{"compound": "TaC(100) surface without adsorbates", "system": "recoil ejection of Ta from the surface, momentum imparted along the outward normal to Ta lying 0.18 Å below the uppermost atom and held to the surface by 5 Ta-C bonds, 0.79 nm² surface cell at 0 K", "method": "RPBE on r²SCAN geometries", "remark": "not checked against measurements", "neutral Ta removal energy at frozen geometry [eV]": 12.04}
{"compound": "bare non-crystalline HfO2", "system": "recoil ejection of O from the surface, momentum imparted along the outward normal to O lying 2.20 Å below the uppermost atom and held to the surface by 4 O-Hf bonds, 1.19 nm² surface cell at 0 K", "method": "RPBE on r²SCAN geometries", "remark": "not checked against measurements; a learned potential made the glass", "neutral O removal energy at frozen geometry [eV]": 8.62}
{"compound": "α-cristobalite SiO2(101) with 2.4 trimethylsilyl ether groups/nm² and 2.4 OH/nm²", "system": "recoil ejection of Si(CH3)3 from the surface, whole Si(CH3)3 group kicked along the outward surface normal, 1 Si–O bond to the surface, group's Si atom 2.25 Å below the topmost atom, 1.63 nm² cell, 0 K", "method": "PBEsol on r²SCAN geometries", "remark": "not checked against measurements", "unrelaxed removal energy of neutral Si(CH3)3 (all atoms fixed) [eV]": 5.99}
{"compound": "clean Ru(0001) + 1.3 S/nm²", "system": "recoil ejection of S from the surface, primary knock-on atom S in the topmost position, 3 S–Ru bonds to the slab, directed along the normal toward vacuum, 0.76 nm² cell, 0 K", "method": "RPBE on r²SCAN geometries", "remark": "the same calculation in r2SCAN missed its lab check on differences between elements' cohesive energies", "neutral S removal energy at frozen geometry [eV]": 5.46}
{"compound": "Si(110) with a monolayer of H in on-top sites (one per top-layer Si)", "system": "recoil ejection of H from the surface, θ = 25° from the outward normal, φ random over open azimuths, highest atom H bound to the surface by 1 H-Si bond, 1.25 nm² cell, T = 0 K", "method": "HSE06 on r²SCAN geometries", "remark": "the same calculation in r2SCAN missed its lab check on differences between elements' cohesive energies", "neutral H removal energy at frozen geometry [eV]": 3.48}
{"compound": "hydroxylated anatase TiO2(001), with 4.7 terminal OH per nm²", "system": "recoil ejection of OH from the surface, whole OH group kicked along the outward surface normal, 1 O–Ti bond to the surface, group's O atom 0.75 Å below the topmost atom, 1.28 nm² cell, 0 K", "method": "RPBE on r²SCAN geometries", "remark": "not checked against measurements", "unrelaxed removal energy of neutral OH (all atoms fixed) [eV]": 4.82}
{"compound": "AlN(0001), with NH2 on three in four of the top Al atoms and NH3 on the rest, then modified (NH2 replaced by F: 1.0 per nm²)", "system": "recoil ejection of AlF from the surface, center-of-mass impulse on AlF along the outward normal, with its Al atom 2.52 Å below the highest atom and 3 Al-N bonds to the substrate, cell area 1.00 nm², T = 0 K", "method": "r²SCAN+rVV10 on r²SCAN geometries", "remark": "not checked against measurements", "unrelaxed removal energy of neutral AlF (all atoms fixed) [eV]": 10.22}
{"compound": "monolayer of MoS2, then modified (S replaced by 2 O: 5.7 per nm²)", "system": "recoil ejection of Mo from the surface, kick along the outward normal to the Mo atom, which has 3 Mo-S and 3 Mo-O bonds to the surface and lies 3.67 Å below the highest atom, 1.40 nm² cell at 0 K", "method": "RPBE on r²SCAN geometries", "remark": "not checked against measurements", "neutral Mo removal energy at frozen geometry [eV]": 12.28}
{"compound": "reconstructed β-Si3N4(0001) without any termination", "system": "recoil ejection of Si from the surface, Si atom held by 3 Si-N bonds to the surface, 0.66 Å below the outermost atom, recoil direction 25° from the outward normal with random open azimuth, 1.50 nm² cell, 0 K", "method": "HSE06 on r²SCAN geometries", "remark": "not checked against measurements", "neutral Si removal energy at frozen geometry [eV]": 13.29}
{"compound": "dimerized Si0.5Ge0.5(100) (2×1) with one H adsorbed on every dimer atom", "system": "recoil ejection of Si from the surface, kick along the outward normal to the Si atom, which has 3 Si-Ge and 1 Si-Si bonds to the surface and lies 2.69 Å below the highest atom, 1.22 nm² cell at 0 K", "method": "RPBE on r²SCAN geometries", "remark": "not checked against measurements", "neutral Si removal energy at frozen geometry [eV]": 7.60}
{"compound": "clean Mo(110) + 14.3 N/nm²", "system": "recoil ejection of N from the surface, primary knock-on atom N in the topmost position, 2 N–Mo bonds to the slab, directed along the normal toward vacuum, 0.84 nm² cell, 0 K", "method": "PBEsol on r²SCAN geometries", "remark": "the same calculation in r2SCAN missed its lab check on differences between elements' cohesive energies", "neutral N removal energy at frozen geometry [eV]": 7.61}
{"compound": "clean Al(111) + 4.8 F/nm²", "system": "recoil ejection of AlF from the surface, center-of-mass impulse on AlF along the outward normal, with its Al atom 1.63 Å below the highest atom and 3 Al-F bonds to the substrate, cell area 0.83 nm², T = 0 K", "method": "r²SCAN+rVV10 on r²SCAN geometries", "remark": "the same calculation in r2SCAN missed its lab check on differences between elements' cohesive energies", "unrelaxed removal energy of neutral AlF (all atoms fixed) [eV]": 6.99}
{"compound": "clean W(110) + 1.2 O/nm²", "system": "recoil ejection of W from the surface, outward normal recoil of W (10 W-W, 1 W-O surface bonds, depth 1.16 Å below the top atom), cell area 0.85 nm², 0 K", "method": "PBEsol on r²SCAN geometries", "remark": "the same calculation in r2SCAN missed its lab check on differences between elements' cohesive energies; the free atom's calculated spin isn't the real one's", "neutral W removal energy at frozen geometry [eV]": 11.60}
{"compound": "reconstructed, unterminated monoclinic ZrO2 (001)", "system": "recoil ejection of Zr from the surface, momentum imparted along the outward normal to Zr lying 0.92 Å below the uppermost atom and held to the surface by 5 Zr-O bonds, 1.07 nm² surface cell at 0 K", "method": "PBEsol on r²SCAN geometries", "remark": "not checked against measurements; the free atom's calculated spin isn't the real one's", "neutral Zr removal energy at frozen geometry [eV]": 22.93}
{"compound": "rearranged form of amorphous InGaZnO4 with OH, then modified (added HCl: 3.4 per nm²)", "system": "recoil ejection of Cl from the surface, kick along the outward normal to the Cl atom, which has 1 Cl-Zn bond to the surface and is outermost, 1.16 nm² cell at 0 K", "method": "r²SCAN+rVV10 on r²SCAN geometries", "remark": "not checked against measurements; a learned potential made the glass", "neutral Cl removal energy at frozen geometry [eV]": 4.63}
{"compound": "TiN(100) with 2 O substituted for each N at 5.6 per nm², from the bare surface", "system": "recoil ejection of TiO from the surface, kick along the outward normal to the group TiO as a whole with ligands that it shared with its neighbours, which has 1 Ti-N, 3 Ti-O and 1 O-Ti bonds to the surface and whose Ti is outermost, 0.71 nm² cell at 0 K", "method": "r²SCAN+rVV10 on r²SCAN geometries", "remark": "not checked against measurements", "unrelaxed removal energy of neutral TiO (all atoms fixed) [eV]": 13.12}